We ran r2SCAN shifted to the HSE06 gap on AgZn2AlS4 [I-42m] and found that its ordinary index no at 589 nm (E ⊥ c) is 2.39 and its n (E ∥ c, λ = 589 nm) is 2.36. When La2Pt4GaSn3 [P-4m2, tetragonal] is calculated with r2SCAN meta-GGA, the density of states at the Fermi level with spin-orbit coupling is 0.50 per eV per atom. We ran r2SCAN meta-GGA on CsHgF5 [Imma, orthorhombic] and found that its Cs-site Vzz is 3.62 ×10²¹ V/m², its quadrupole asymmetry parameter for cesium is 0.82, its modulus of the cesium nuclear quadrupole coupling e²Qq/h is 0.301 MHz and its highest Cs NQR frequency is 0.060 MHz. When HgMn2SnCl8 [P2/m, monoclinic] is calculated with r2SCAN+U+rVV10 shifted to the HSE06 gap, the calculated absorption onset relative to the band gap is 0.43 eV, the direct-transition absorption onset at α = 10 × 10⁴ cm⁻¹ is 3.06 eV, the linear absorption coefficient (direct transitions, 589 nm) is 0.00 per μm and the photovoltaic efficiency limit of a 0.5 μm film from direct optical transitions is 3.8 %. We ran r2SCAN meta-GGA on V2Fe3Zn [P4/mmm, tetragonal] and found that its mean ε2 over 800–2500 nm (interband only, no Drude term) is 41. When BaCeTcN4 [P21/m] is calculated with r2SCAN meta-GGA, the average Ba Bader charge is 1.52 e, the average Ce Bader charge is 1.95 e, the average Tc Bader charge is 1.87 e and the average N Bader charge is -1.34 e. We ran HSE06 hybrid DFT on cubic perovskite potassium manganese chloride and found that its calculated band gap is 5.44 eV. We ran r2SCAN shifted to the HSE06 gap on BaAg2HfF8 [P2/m, monoclinic] and found that its long-wavelength refractive index is 1.57, its optical dielectric constant is 2.46, its 589 nm refractive index is 1.58, its optical anisotropy Δn in the long-wavelength limit is 0.031, its Δn(589 nm) is 0.032 and its νd is 67. We ran r2SCAN meta-GGA on Sr2MgPd3Sb4 [P-4m2, tetragonal] and found that its volume-normalized absorption cross section of a small nanosphere in water (400–700 nm) is 19 μm²/μm³ and its volume-normalized absorption cross section of a small nanosphere in water (700–1350 nm) is 11 μm²/μm³. When CoRh5Al6 [Immm, orthorhombic] is calculated with r2SCAN meta-GGA, the average Co Bader charge is -1.28 e, the average Rh Bader charge is -2.22 e and the average Al Bader charge is 2.07 e. When Sc6PtAs2Se3 [C2/m, monoclinic] is calculated with r2SCAN meta-GGA, the Im ε_inter at ħω = 0.5 eV is 57, the Im ε_inter at ħω = 0.75 eV is 23, the Im ε_inter at ħω = 1 eV is 15, the Im ε_inter at ħω = 1.25 eV is 11, the Im ε_inter at ħω = 1.5 eV is 7.3 and the Im ε_inter at ħω = 2 eV is 6.4. When Rb2ScSi4O10F [P21/m] is calculated with r2SCAN shifted to the HSE06 gap, the n (E ∥ b, λ = 589 nm) is 1.56, the refractive index at 589 nm in a direction 53° from the a axis is 1.58 and the n at 589 nm along the indicatrix axis 32° from the crystallographic c axis is 1.59. When PdCuAgAu [P4mm] is calculated with r2SCAN meta-GGA, the bulk elastic modulus is 146 GPa. When Ca3Au2Bi [P-3m1, trigonal] is calculated with r2SCAN meta-GGA, the average Ca Bader charge is 1.39 e, the average Au Bader charge is -1.29 e and the average Bi Bader charge is -1.61 e. When PtAuBi6 [R-3, rhombohedral] is calculated with r2SCAN+rVV10, the cell volume per atom is 28.1 Å3/atom. We ran r2SCAN meta-GGA on ScMg3Pd3 [R3m] and found that its plasma frequency is 4.31 eV, its Fermi-surface rms average of vF is 6.13 ×10⁵ m/s, its ρ·λ is 18.7 ×10⁻¹⁶ Ω m², its lowest plasma frequency ωp is 4.22 eV, its ħω_p (max) is 4.47 eV and its ρλ along the most favorable axis is 16.4 ×10⁻¹⁶ Ω m². When K2Hg3F8 [C2/m, monoclinic] is calculated with r2SCAN shifted to the HSE06 gap, the refractive index at 589 nm for light polarized almost perpendicular to the bc plane is 1.53, the n at 589 nm along the indicatrix axis 6° from the crystallographic c axis is 1.56 and the n (E ∥ b, λ = 589 nm) is 1.57. We ran r2SCAN+rVV10 on MnZrTe3 [P2_1/m, monoclinic] and found that its mean atoms-in-molecules (AIM) basin volume for Mn is 13.9 Å³, its mean atoms-in-molecules (AIM) basin volume for Zr is 15.4 Å³ and its mean atoms-in-molecules (AIM) basin volume for Te is 34.8 Å³. We ran r2SCAN meta-GGA on Bi3In4S10 [P-1, triclinic] and found that its electron effective mass along a direction 5° from [100] is 0.33 mₑ, its effective electron mass at 24° to the b* axis is 0.38 mₑ and its effective mass of electrons at an angle of 7° to [011] is 0.68 mₑ. When Ti10Ge3As3 [P-62m, hexagonal] is calculated with r2SCAN meta-GGA (remark: metallic, and in good metals electrons carry most of the heat), the B/G ratio is 2.14, the P-wave velocity VP is 6.09 km s⁻¹, the vt is 3.27 km s⁻¹, the average elastic wave velocity vm is 3.65 km s⁻¹, the Debye temperature is 432 K and the minimum lattice thermal conductivity is 1.1 W m-1 K-1. When C3H9AlCl2OSi [P2_1/c, monoclinic] is calculated with r2SCAN+rVV10, the O-site Vzz is -6.35 ×10²¹ V/m², the quadrupole asymmetry parameter for oxygen is 0.58, the modulus of the oxygen nuclear quadrupole coupling e²Qq/h is 3.93 MHz and the highest O NQR frequency is 1.11 MHz. When NaNpTaO6 [P-31c, trigonal] is calculated with r2SCAN meta-GGA, the formation energy relative to the convex hull is 81 meV per atom, the crystal binding energy relative to isolated atoms is 6.25 eV atom⁻¹, the density ρ is 6.93 g/cm³ and the DFT+SOC formation energy is -2.895 eV atom⁻¹. When BaLaFe2O6 [Fm-3m] is calculated with r2SCAN+U, the g(EF) is 0.12 per eV per atom. We ran r2SCAN meta-GGA on Ca2ZnGa3 [Cm, monoclinic] and found that its mean ε2 over 800–2500 nm (interband only, no Drude term) is 21. When C12H10N2O5Pb [Cc] is calculated with r2SCAN+rVV10, the per-atom electron population of the occupied N(2p) states is 3.6, the occupied N 2p band center relative to the valence band maximum is -3.87 eV, the per-atom electron population of the occupied H(1s) states is 0.6, the occupied H 1s band center relative to the valence band maximum is -5.85 eV, the per-atom electron population of the occupied Pb(6s) states is 1.9 and the occupied Pb 6s band center relative to the valence band maximum is -4.82 eV. We ran r2SCAN+rVV10 on Ag2Sn2Te3 [P21/c] and found that its formation energy from the elements is -0.10 eV atom⁻¹. We ran r2SCAN meta-GGA on Mg3Ni2In7 [Cmmm, orthorhombic] and found that its Im ε_inter at ħω = 3 eV is 12 and its Im ε_inter at ħω = 5 eV is 2.8. We ran r2SCAN+rVV10 on Fr2Pd3US6 [Fmmm, orthorhombic] and found that its average Fr Bader charge is 0.85 e, its average Pd Bader charge is 0.28 e, its average U Bader charge is 2.07 e and its average S Bader charge is -0.77 e. When MgHgCd2S4 [I-42m, tetragonal] is calculated with r2SCAN+rVV10, the rate of change of the band gap with pressure is 42.4 meV/GPa, the calculated ∂Eg/∂(ln V) is -2.63 eV, the calculated rate of change of the minimum vertical gap with the natural logarithm of volume is -2.63 eV and the bulk modulus is 62.1 GPa. We ran r2SCAN+rVV10 on C12H12BIN8Pb [P-1, triclinic] and found that its me* is 4.10 mₑ. When MnCo5Ga4 [P4/mmm, tetragonal] is calculated with r2SCAN meta-GGA (remark: metallic, and in good metals electrons carry most of the heat), the B/G ratio is 1.92, the P-wave velocity VP is 5.79 km s⁻¹, the vt is 3.21 km s⁻¹, the average elastic wave velocity vm is 3.58 km s⁻¹, the Debye temperature is 469 K and the minimum lattice thermal conductivity is 1.3 W m-1 K-1. We ran r2SCAN+rVV10 on C8H14MgN4O8 [P2_1/c, monoclinic] and found that its nearest-neighbour bond length d(O–H) is 0.98 Å, its nearest-neighbour bond length d(N–H) is 1.03 Å, its nearest-neighbour bond length d(C–H) is 1.08 Å, its nearest-neighbour bond length d(C–O) is 1.27 Å, its nearest-neighbour bond length d(C–N) is 1.30 Å and its nearest-neighbour bond length d(Mg–O) is 2.04 Å.